DFT results

the 4H polytype of SiC containing 10^19.5 Al atoms/cm³ and 10^19 N atoms/cm³ as dopants after growth at 1600 °C with anion share 1 was studied in VASP (PBEsol), where its log10 p (cm^-3) equals 18.41, its acceptor ionization energy equals 0.160 eV, its common logarithm of the compensating charge per cubic centimetre equals 18.69, its log10 dopant solubility [cm^-3] equals 20.16 and its chemical potential excess over saturation equals -0.321 eV.
Within HSE (33% exact exchange) defect energies in mass action, SnSe, doped with 10^18.35 cm⁻³ Na, grown at 330 °C with anion share 1 is found to have a log10 p (cm^-3) of 18.43, a common logarithm of the compensating charge per cubic centimetre of 12.28, a log10 dopant solubility [cm^-3] of 18.92 and a chemical potential excess over saturation of -0.127 eV.
WS2, doped with 10^20.4 cm⁻³ Nb, grown at 900 °C with anion share 0.85 was studied in VASP (PBEsol with hybrid band edges), where its log10 p (cm^-3) equals 19.84, its log10 dopant solubility [cm^-3] equals 20.41 and its chemical potential excess over saturation equals -0.0394 eV.
SnS grown in a hydrogen ambient (10^−2 bar, 300 °C, anion share 1) with Na at a doping level of 10^18.5 cm⁻³ and given a post-growth anneal at 250 °C was studied in our DFT code (r2SCAN) (remark: hydrogen from H2 or its compound with the anion, whichever gives it the lower chemical potential), where its log10 p (cm^-3) equals 19.45, its log10 dopant solubility [cm^-3] equals 20.09 and its chemical potential excess over saturation equals -0.294 eV.
Within HSE (25% exact exchange in Si, 33% in Ge) defect energies with mass action, Ge, doped with 10^20.15 cm⁻³ Ga, grown at 520 °C with 10^−1 bar of hydrogen, annealed at 300 °C is found to have a log10 p (cm^-3) of 20.15 and a chemical potential excess over saturation of -0.124 eV.